compound, system, method, remark, result
wet-etch step in which aqueous OH⁻ breaks the Si-O bond of the SiO₂ cluster model SiF₃-OSiH₃, "associative attack at 1 molar etchant, with 2 more water molecules included explicitly", ωB97M-V/SMD//B3LYP-D4, this method missed its lab check, "relative Gibbs energy of the pre-reactive complex (25 °C, separated reactants as zero) 30.0 kJ/mol; relative Gibbs energy of intermediate 1 (adduct, 25 °C, separated reactants = 0) -89.8 kJ/mol; Gibbs free energy change ΔG on going from the separated reactants to the second TS (Si–O bond formation) at 25 °C -60.4 kJ/mol; Gibbs free energy of the second intermediate (adduct) relative to the separated reactants at 25 °C -60.6 kJ/mol; ΔG of TS3 vs. separated reactants (Si-O bond breaking, 2 H transfers, 25 °C) -17.7 kJ/mol; product-complex free energy at 25 °C, referenced to the free reactants -87.6 kJ/mol"
"In–P bond scission in In(OH)₂(H₂O)-PH₂, a molecular model of InP, via acidic hydrolysis with H₃O⁺ in water", "with 4 extra water molecules treated explicitly, 1 mol L⁻¹ etchant, via hydrolysis", PBE0-D3(BJ)/SMD//B3LYP-D4, this method missed its lab check; includes the metal's uptake of water; the metal may hold too few waters, "relative Gibbs energy of the pre-reactive complex (25 °C, separated reactants as zero) -47.3 kJ/mol; relative Gibbs free energy of transition state 1 (H transfer, 25 °C, separated reactants = 0) 36.0 kJ/mol; free energy ΔG of the uncleaved intermediate (no group other than water added to the metal) measured from the separate reactants at 25 °C -11.1 kJ/mol; Gibbs free energy of TS2 (In–P bond cleavage) relative to the separated reactants at 25 °C 5.6 kJ/mol; product-complex free energy at 25 °C, referenced to the free reactants -5.9 kJ/mol"
aqueous cleavage of the Ge-Ge bond of Ge(OGeH3)2(GeH3)-GeH3 (a cluster model of germanium under its native oxide) by F⁻, "microsolvated by 3 additional H2O, c(etchant) = 1 mol/L, direct path without an adduct", ωB97M-V/SMD//B3LYP-D4, this method missed its lab check, "relative Gibbs energy of the pre-reactive complex (25 °C, separated reactants as zero) 35.3 kJ/mol; relative free energy of intermediate 1 from the separated reactants, bond broken and center carrying a new group, 25 °C 98.8 kJ/mol; relative Gibbs energy ΔG of INT2 (bond cleaved, incoming group bound to the central atom, 25 °C, separated reactants as zero) 108.1 kJ/mol; TS3 free energy referenced to the free reactants (H transfer, 25 °C) 117.9 kJ/mol; product-complex free energy at 25 °C, referenced to the free reactants 24.3 kJ/mol"
Si-N bond breaking in silicon nitride (modeled by the cluster Si(OH)F₂-NHSiH₃) by an aqueous F⁻/NH₄⁺ etchant, "with 3 extra water molecules treated explicitly, 1 mol L⁻¹ preassembled etchant, via an associative pathway", r2SCAN-D4/SMD//B3LYP-D4, this method missed its lab check, "relative Gibbs energy of the pre-reactive complex (25 °C, separated reactants as zero) 8.5 kJ/mol; activation free energy from the separated reactants to the first transition state (Si–F bond formation) at 25 °C 13.8 kJ/mol; relative Gibbs energy of intermediate 1 (adduct, 25 °C, separated reactants = 0) -16.3 kJ/mol; G_rel of the 2nd TS (2 H transfers, T = 25 °C, zero at isolated reactants) 20.6 kJ/mol; Gibbs free energy of the second intermediate (adduct) relative to the separated reactants at 25 °C 6.2 kJ/mol; free energy of adduct intermediate IM3 with respect to the isolated reactants at 25 °C 9.8 kJ/mol"
the aqueous cleavage of the Si-O bond of SiF3-OHf(OH)3 (a cluster model of a silicate of Hf) by water, "3 further explicit waters, in pure water, associative path", LC-ωPBE-D3(BJ)/SMD//B3LYP-D4, "this method missed its lab check; includes the metal's uptake of water; the metal may hold too few waters; forms with a further bridge, which can be much lower, were left out", "relative Gibbs energy of the pre-reactive complex (25 °C, separated reactants as zero) -47.4 kJ/mol; Gibbs free energy of the first transition state (Si-O bond formation and H transfer) relative to the separated reactants at 25 °C -19.1 kJ/mol; relative Gibbs energy of intermediate 1 (adduct, 25 °C, separated reactants = 0) -55.3 kJ/mol; G_rel of the 2nd TS (2 H transfers, T = 25 °C, zero at isolated reactants) -14.7 kJ/mol; Gibbs free energy of the second intermediate (adduct) relative to the separated reactants at 25 °C -33.1 kJ/mol; Gibbs energy of the third activated complex (Si-O bond forming) minus the summed Gibbs energies of the individual reactants at 25 °C -16.0 kJ/mol"
aqueous-phase hydrolysis of the Ti-O linkage by water in the Ti(OH)₃-OTi(OH)₃ cluster representing TiO₂, "+4 explicit H2O, pure H2O, hydrolysis", ωB97M-V/C-PCM//B3LYP-D4, "this method missed its lab check; includes the metal's uptake of water; the metal may hold too few waters; forms with a further bridge, which can be much lower, were left out", "relative Gibbs energy of the pre-reactive complex (25 °C, separated reactants as zero) -10.7 kJ/mol; transition-state Gibbs energy with respect to the separated reactants (Ti–O scission, 25 °C) 40.0 kJ/mol; product-complex free energy at 25 °C, referenced to the free reactants 31.4 kJ/mol"
H₂O₂/HF(aq) oxidation of GeH₃-H (Ge-H bond), "microsolvated by 3 additional waters, 1 M etchant with its components preassociated, oxidation in a single step", r2SCAN-D4/SMD//B3LYP-D4, this method missed its lab check, "relative Gibbs energy of the pre-reactive complex (25 °C, separated reactants as zero) 24.7 kJ/mol; transition-state free energy relative to infinitely separated reactants at 25 °C (Ge–O and H–O bonds form as Ge–H and O–O bonds break) 85.7 kJ/mol; product-complex free energy at 25 °C, referenced to the free reactants -346.2 kJ/mol"
Si-Si scission by OH⁻(aq) (Si model cluster: SiH₂(SiH₃)-SiH₃), "associative attack at 1 molar etchant, with 6 more water molecules included explicitly", PBE0-D3(BJ)/SMD//B3LYP-D4, this method missed its lab check, "relative Gibbs energy of the pre-reactive complex (25 °C, separated reactants as zero) 29.7 kJ/mol; activation free energy from the separated reactants to the first transition state (Si–O bond formation) at 25 °C 51.2 kJ/mol; relative Gibbs energy of intermediate 1 (adduct, 25 °C, separated reactants = 0) 35.9 kJ/mol; Gibbs energy change from the separated reactants to transition state 2 (Si–Si bond scission) at 25 °C 59.4 kJ/mol; relative Gibbs energy ΔG of INT2 (bond cleaved, incoming group bound to the central atom, 25 °C, separated reactants as zero) 43.1 kJ/mol; TS3 free energy referenced to the free reactants (H transfer, 25 °C) 40.0 kJ/mol"
the aqueous cleavage of the Ge-O bond of GeH2(GeH3)-OH (a cluster model of germanium) by acid hydrolysis with H3O⁺, "3 further explicit waters, etchant at 1 mol/L, associative path", PBE0-D3(BJ)/SMD//B3LYP-D4, this method missed its lab check, "relative Gibbs energy of the pre-reactive complex (25 °C, separated reactants as zero) 10.9 kJ/mol; free energy ΔG of the reaction intermediate referenced to infinitely separated reactants (adduct, 25 °C) 22.3 kJ/mol; product-complex free energy at 25 °C, referenced to the free reactants 15.1 kJ/mol"
the aqueous oxidation of the Ge-Ge bond of GeH(GeH3)2-GeH3 (a cluster model of germanium) by H2O2 with NH3, "3 further explicit waters, etchant at 1 mol/L, its parts already together, one-step oxidation", ωB97M-V/SMD//B3LYP-D4, this method missed its lab check, "relative Gibbs energy of the pre-reactive complex (25 °C, separated reactants as zero) 21.5 kJ/mol; TS free energy vs. isolated reactants (2 new Ge-O bonds, Ge-Ge and O-O cleaved) at 25 °C 145.4 kJ/mol; product-complex free energy at 25 °C, referenced to the free reactants -318.4 kJ/mol"
"oxidation of the Si-Si bond of cluster-model SiGe, SiF₃-Si(GeH₃)₃, by the HO₂⁻ ion in water", "reactants plus 3 explicit H2O, etchant conc. 1 M, multistep oxidative route", LC-ωPBE-D3(BJ)/SMD//B3LYP-D4, this method missed its lab check, "relative Gibbs energy of the pre-reactive complex (25 °C, separated reactants as zero) 20.8 kJ/mol; free energy ΔG of the reaction intermediate referenced to infinitely separated reactants (adduct, 25 °C) -49.5 kJ/mol; TS2 free energy relative to the sum of the isolated reactants (Si-O forms as Si-Si and O-O break with H transfer, T = 25 °C) 7.8 kJ/mol; product-complex free energy at 25 °C, referenced to the free reactants -568.1 kJ/mol"
Si–Si bond cleavage in the silicon cluster model SiH(SiH₃)₂-SiH₃ by HF and acetic acid in aqueous solution, "with 3 extra water molecules treated explicitly, 1 mol L⁻¹ preassembled etchant, via an associative pathway", ωB97M-V/SMD//B3LYP-D4, this method missed its lab check, "relative Gibbs energy of the pre-reactive complex (25 °C, separated reactants as zero) 23.1 kJ/mol"
the aqueous cleavage of the Si-C bond of Si(OH)3-CH2SiH3 (a cluster model of SiC or SiCO) by HF2⁻, "3 further explicit waters, etchant at 1 mol/L, associative path", LC-ωPBE-D3(BJ)/SMD//B3LYP-D4, this method missed its lab check, "relative Gibbs energy of the pre-reactive complex (25 °C, separated reactants as zero) 17.4 kJ/mol"
wet-chemical oxidation by aqueous ClO⁻ of the Ge-H bond in GeH₃-H, "3 extra explicit waters, c(etchant) = 1 mol/L, oxidation in one step", LC-ωPBE-D3(BJ)/SMD//B3LYP-D4, this method missed its lab check, "relative Gibbs energy of the pre-reactive complex (25 °C, separated reactants as zero) 27.5 kJ/mol; Gibbs energy of the transition state relative to the separated reactants (Ge-O forms, H-O forms, Ge-H breaks and O-Cl breaks, 25 °C) 160.7 kJ/mol; product-complex free energy at 25 °C, referenced to the free reactants -316.5 kJ/mol"
the aqueous cleavage of the Si-F bond of Si(SiH3)3-F (a cluster model of silicon after a halogen's etch) by acid hydrolysis with H3O⁺, "6 further explicit waters, etchant at 1 mol/L, direct path with no adduct", ωB97M-V/SMD//B3LYP-D4, "this method missed its lab check; probably too high, as the hydronium must stay beside the bond", "relative Gibbs energy of the pre-reactive complex (25 °C, separated reactants as zero) 31.6 kJ/mol; ΔG‡ relative to separated reactants (Si–O forming, Si–F breaking, 2 H transfers, 25 °C) 58.1 kJ/mol; product-complex free energy at 25 °C, referenced to the free reactants 47.5 kJ/mol"
oxidation of Si(SiH₃)(SnH₃)(OH)-SiH₃ (a cluster analogue of SiGeSn) at its Si-Si linkage by H₂O₂ in aqueous media, "reactants plus 3 explicit H2O, etchant conc. 1 M, multistep oxidative route", ωB97M-V/C-PCM//B3LYP-D4, this method missed its lab check, "relative Gibbs energy of the pre-reactive complex (25 °C, separated reactants as zero) 29.8 kJ/mol; Gibbs free energy of the first transition state (Si-O bond formation and H transfer) relative to the separated reactants at 25 °C 64.7 kJ/mol; free energy ΔG of the reaction intermediate referenced to infinitely separated reactants (adduct, 25 °C) 69.4 kJ/mol; free energy of the second transition state (formation of the Si-O bond, cleavage of the Si-Si and O-O bonds and 2 hydrogen transfers) with respect to the isolated reactants at 25 °C 114.2 kJ/mol; product-complex free energy at 25 °C, referenced to the free reactants -498.2 kJ/mol"
aqueous Ge–Se oxidation reaction between H₂O₂ and the GeH₂(OH)–SeGeH₃ molecular cluster model of GeSe, "reactants plus 3 explicit H2O, etchant conc. 1 M, multistep oxidative route", ωB97M-V/SMD//B3LYP-D4, this method missed its lab check, "relative Gibbs energy of the pre-reactive complex (25 °C, separated reactants as zero) 22.9 kJ/mol; Gibbs energy of the first intermediate relative to the separated reactants (with the bond whole after the oxidant has split, 25 °C) -77.0 kJ/mol; G_rel of the 2nd TS (2 H transfers, T = 25 °C, zero at isolated reactants) -59.1 kJ/mol; Gibbs energy of the second intermediate relative to the separated reactants (with the bond whole after the oxidant has split, 25 °C) -93.7 kJ/mol; Gibbs energy of the third transition state relative to the separated reactants (Ge-O forms, Ge-Se breaks and H transfer, 25 °C) -77.0 kJ/mol; product-complex free energy at 25 °C, referenced to the free reactants -173.2 kJ/mol"
aqueous-phase scission of the zirconium–oxygen bond in Zr(OH)F₂-OZr(OH)₃ (a molecular model for ZrO₂) by H₃PO₄, "3 additional explicit water molecules, 1 M etchant, pathway in which the metal first binds the incoming group", r2SCAN-D4/SMD//B3LYP-D4, "this method missed its lab check; includes the metal's uptake of water; the metal may hold too few waters; forms with a further bridge, which can be much lower, were left out", "relative Gibbs energy of the pre-reactive complex (25 °C, separated reactants as zero) -103.1 kJ/mol; activation free energy from the separated reactants to the first transition state (Zr–O bond formation) at 25 °C -96.5 kJ/mol; Gibbs free energy of the first intermediate (bond intact, new non-water ligand on the metal) relative to the separated reactants at 25 °C -141.4 kJ/mol; relative free energy of the second transition structure (H transfer) at 25 °C, with the sum of the isolated reactants set to zero -119.3 kJ/mol; relative free energy of the bond-intact second intermediate bearing a new non-aqua ligand on the metal (25 °C, sum of isolated reactants set to zero) -131.4 kJ/mol; Gibbs energy of the third activated complex (Zr-O bond forming) minus the summed Gibbs energies of the individual reactants at 25 °C -104.0 kJ/mol"
the aqueous cleavage of the Ge-O bond of Ge(OH)3-OSiH3 (a cluster model of SiGe's oxide) by water, "4 further explicit waters, in pure water, associative path", ωB97M-V/C-PCM//B3LYP-D4, this method missed its lab check, "relative Gibbs energy of the pre-reactive complex (25 °C, separated reactants as zero) 14.9 kJ/mol; relative Gibbs energy of intermediate 1 (adduct, 25 °C, separated reactants = 0) 37.3 kJ/mol; Gibbs free energy of the second intermediate (adduct) relative to the separated reactants at 25 °C 59.4 kJ/mol; free energy of adduct intermediate IM3 with respect to the isolated reactants at 25 °C 47.3 kJ/mol; product-complex free energy at 25 °C, referenced to the free reactants 31.3 kJ/mol"
aqueous-phase Si–N bond breaking by HF in silicon nitride modeled by the Si(OH)₃-NH₂ cluster, "associative attack at 1 molar etchant, with 4 more water molecules included explicitly", ωB97M-V/SMD//B3LYP-D4, this method missed its lab check, "relative Gibbs energy of the pre-reactive complex (25 °C, separated reactants as zero) 2.4 kJ/mol; activation free energy from the separated reactants to the first transition state (Si–F bond formation) at 25 °C 10.1 kJ/mol; free energy ΔG of the reaction intermediate referenced to infinitely separated reactants (adduct, 25 °C) -42.5 kJ/mol; Gibbs free energy of TS2 (Si–N bond cleavage) relative to the separated reactants at 25 °C -26.8 kJ/mol; product-complex free energy at 25 °C, referenced to the free reactants -43.7 kJ/mol"
Si-C bond oxidation of the low-k SiCOH model cluster Si(OSiH₃)₂(OH)-CH₃ by aqueous H₂O₂/F⁻, "multi-step oxidation pathway, 3 extra explicit waters, 1 mol L⁻¹ pre-associated etchant", ωB97M-V/SMD//B3LYP-D4, this method missed its lab check, "relative Gibbs energy of the pre-reactive complex (25 °C, separated reactants as zero) 16.2 kJ/mol; free energy ΔG of the reaction intermediate referenced to infinitely separated reactants (adduct, 25 °C) 70.2 kJ/mol; product-complex free energy at 25 °C, referenced to the free reactants -326.9 kJ/mol"
aqueous-phase hydrolysis of the Si-O linkage by water in the Si(OH)₂F-OSiH₃ cluster representing SiO₂, "6 additional explicit water molecules, pure water, associative mechanism", r2SCAN-D4/SMD//B3LYP-D4, this method missed its lab check, "relative Gibbs energy of the pre-reactive complex (25 °C, separated reactants as zero) 1.4 kJ/mol; activation free energy from the separated reactants to the first transition state (Si–O bond formation) at 25 °C 33.6 kJ/mol; relative Gibbs energy of intermediate 1 (adduct, 25 °C, separated reactants = 0) 24.1 kJ/mol; Gibbs free energy of the second intermediate (adduct) relative to the separated reactants at 25 °C 32.3 kJ/mol; free energy of adduct intermediate IM3 with respect to the isolated reactants at 25 °C 41.6 kJ/mol; product-complex free energy at 25 °C, referenced to the free reactants 11.2 kJ/mol"
the aqueous cleavage of the Si-Si bond of SiF3-SiH2BH3⁻ (a cluster model of boron-doped silicon) by HF2⁻, "3 further explicit waters, etchant at 1 mol/L", ωB97M-V/SMD//B3LYP-D4, this method missed its lab check; continuum solvation is poor at so high a charge, "relative Gibbs energy of the pre-reactive complex (25 °C, separated reactants as zero) 33.3 kJ/mol; product-complex free energy at 25 °C, referenced to the free reactants -132.5 kJ/mol"
wet-etch step in which aqueous HF₂⁻ breaks the Si-O bond of the SiO₂ cluster model Si(OSiH₃)(OH)₂-OSiH₃, "associative attack at 1 molar etchant, with 4 more water molecules included explicitly", PBE0-D3(BJ)/SMD//B3LYP-D4, this method missed its lab check, "relative Gibbs energy of the pre-reactive complex (25 °C, separated reactants as zero) 5.6 kJ/mol; Gibbs free energy of the first transition state (Si-F bond formation and H transfer) relative to the separated reactants at 25 °C 47.3 kJ/mol; relative Gibbs energy of intermediate 1 (adduct, 25 °C, separated reactants = 0) 33.1 kJ/mol; relative free energy of the second transition structure (H transfer) at 25 °C, with the sum of the isolated reactants set to zero 38.7 kJ/mol; Gibbs free energy of the second intermediate (adduct) relative to the separated reactants at 25 °C 37.7 kJ/mol; G_rel of the 3rd TS (Si-O bond-breaking step, T = 25 °C, zero at isolated reactants) 42.9 kJ/mol"
the aqueous cleavage of the Si-N bond of SiF3-N(SiH3)2 (a cluster model of silicon nitride) by water, "4 further explicit waters, in pure water, associative path", LC-ωPBE-D3(BJ)/SMD//B3LYP-D4, this method missed its lab check, "relative Gibbs energy of the pre-reactive complex (25 °C, separated reactants as zero) 29.0 kJ/mol; relative Gibbs energy of intermediate 1 (adduct, 25 °C, separated reactants = 0) 3.6 kJ/mol; relative free energy of the second transition structure (H transfer) at 25 °C, with the sum of the isolated reactants set to zero 4.2 kJ/mol; Gibbs free energy of the second intermediate (adduct) relative to the separated reactants at 25 °C 5.8 kJ/mol; TS3 free energy referenced to the free reactants (H transfer, 25 °C) 27.7 kJ/mol; free energy of adduct intermediate IM3 with respect to the isolated reactants at 25 °C 5.5 kJ/mol"
"H₃PO₄/H₃O⁺ etching of the Si–O bond of Si(OH)₂–O in the cyclic cluster Si(OH)₂O(SiH₂O)₂ modelling strained SiO₂, in aqueous solution", "with 3 extra water molecules treated explicitly, 1 mol L⁻¹ preassembled etchant, via an associative pathway", PBE0-D3(BJ)/SMD//B3LYP-D4, this method missed its lab check, "relative Gibbs energy of the pre-reactive complex (25 °C, separated reactants as zero) 24.0 kJ/mol; activation free energy from the separated reactants to the first transition state (Si–O bond formation) at 25 °C 63.5 kJ/mol; relative Gibbs energy of intermediate 1 (adduct, 25 °C, separated reactants = 0) 53.4 kJ/mol; G_rel of the 2nd TS (2 H transfers, T = 25 °C, zero at isolated reactants) 63.3 kJ/mol; Gibbs free energy of the second intermediate (adduct) relative to the separated reactants at 25 °C 57.3 kJ/mol; ΔG of TS3 vs. separated reactants (Si-O bond breaking, 2 H transfers, 25 °C) 65.3 kJ/mol"
the aqueous cleavage of the Si-N bond of Si(OSi(OH)3)(OH)2-NHSiH3 (a cluster model of nitride with silica on it) by HO2⁻ (keeping its O-O bond), "3 further explicit waters, etchant at 1 mol/L, associative path", LC-ωPBE-D3(BJ)/SMD//B3LYP-D4, this method missed its lab check, "relative Gibbs energy of the pre-reactive complex (25 °C, separated reactants as zero) -18.5 kJ/mol; activation free energy from the separated reactants to the first transition state (Si–O bond formation) at 25 °C 15.0 kJ/mol; relative Gibbs energy of intermediate 1 (adduct, 25 °C, separated reactants = 0) -0.3 kJ/mol; relative free energy of the second transition structure (H transfer) at 25 °C, with the sum of the isolated reactants set to zero 22.7 kJ/mol; Gibbs free energy of the second intermediate (adduct) relative to the separated reactants at 25 °C -6.1 kJ/mol; G_rel of the 3rd TS (Si-N bond-breaking step, T = 25 °C, zero at isolated reactants) 9.6 kJ/mol"
aqueous-phase scission of the zinc–sulfur bond in Zn(OH)(H₂O)₂-SH (a molecular model for ZnS) by HF, "3 additional explicit water molecules, 1 M etchant, pathway in which the metal first binds the incoming group", LC-ωPBE-D3(BJ)/SMD//B3LYP-D4, this method missed its lab check; includes the metal's uptake of water; the metal may hold too few waters, "relative Gibbs energy of the pre-reactive complex (25 °C, separated reactants as zero) -35.1 kJ/mol; activation free energy from the separated reactants to the first transition state (Zn–F bond formation) at 25 °C -2.2 kJ/mol; Gibbs free energy change from the separated reactants to the bond-intact intermediate bearing a new non-water ligand on the metal center at 25 °C -37.4 kJ/mol; Gibbs free energy of TS2 (Zn–S bond cleavage) relative to the separated reactants at 25 °C 37.1 kJ/mol; product-complex free energy at 25 °C, referenced to the free reactants 20.1 kJ/mol"
H₂O₂/HF-mediated oxidation of the Ge-Ge bond of Ge(OH)₃-GeH₃ (cluster model for Ge) in water, "multi-step oxidation pathway, 3 extra explicit waters, 1 mol L⁻¹ pre-associated etchant", r2SCAN-D4/SMD//B3LYP-D4, this method missed its lab check, "relative Gibbs energy of the pre-reactive complex (25 °C, separated reactants as zero) 11.2 kJ/mol; free energy of the first TS referenced to the isolated reactants, Ge-O forming, Ge-Ge breaking, 2 H transferred, T = 25 °C 80.4 kJ/mol; intermediate-state free energy ΔG measured from the separate reactants at 25 °C (bond ruptured, nothing bound in its place) 52.8 kJ/mol; Gibbs energy of the second transition state relative to the separated reactants (Ge-O forms, O-O breaks and 3 H transfers, 25 °C) 88.0 kJ/mol; product-complex free energy at 25 °C, referenced to the free reactants -359.8 kJ/mol"
"Sc–N bond scission in Sc(OH)F(H₂O)-NHSc(OH)₂(H₂O), a molecular model of ScN, via acidic hydrolysis with H₃O⁺ in water", "with 3 extra water molecules treated explicitly, 1 mol L⁻¹ etchant, via hydrolysis", LC-ωPBE-D3(BJ)/SMD//B3LYP-D4, "this method missed its lab check; includes the metal's uptake of water; the metal may hold too few waters; forms with a further bridge, which can be much lower, were left out", "relative Gibbs energy of the pre-reactive complex (25 °C, separated reactants as zero) -119.1 kJ/mol; Gibbs free energy of the TS relative to separated reactants, Sc-N cleavage with H transfer, at 25 °C -64.0 kJ/mol; product-complex free energy at 25 °C, referenced to the free reactants -175.3 kJ/mol"
the aqueous cleavage of the Si-H bond of SiH3-H by acid hydrolysis with H3O⁺, "3 further explicit waters, etchant at 1 mol/L, direct path with no adduct", DLPNO-CCSD(T)/CBS//B3LYP-D4 plus ωB97M-V/SMD solvation, "this method missed its lab check; probably too high, as the hydronium must stay beside the bond", "relative Gibbs energy of the pre-reactive complex (25 °C, separated reactants as zero) 30.4 kJ/mol; transition-state Gibbs energy with respect to the separated reactants at 25 °C (Si-O bond forming, Si-H bond breaking, 3 hydrogen transfers) 137.9 kJ/mol; product-complex free energy at 25 °C, referenced to the free reactants -14.2 kJ/mol"
the aqueous cleavage of the Si-N bond of SiF2-NH in the ring SiF2NH(SiH2NH) (a cluster model of silicon nitride) by water (helped by H3PO4), "3 further explicit waters, etchant at 1 mol/L, associative path", PBE0-D3(BJ)/SMD//B3LYP-D4, this method missed its lab check, "relative Gibbs energy of the pre-reactive complex (25 °C, separated reactants as zero) 20.1 kJ/mol; activation free energy from the separated reactants to the first transition state (Si–O bond formation) at 25 °C 28.8 kJ/mol; relative Gibbs energy of intermediate 1 (adduct, 25 °C, separated reactants = 0) 16.7 kJ/mol; G_rel of the 2nd TS (3 H transfers, T = 25 °C, zero at isolated reactants) 23.1 kJ/mol; Gibbs free energy of the second intermediate (adduct) relative to the separated reactants at 25 °C -66.2 kJ/mol; Gibbs energy of the third activated complex (Si-O bond forming) minus the summed Gibbs energies of the individual reactants at 25 °C -22.6 kJ/mol"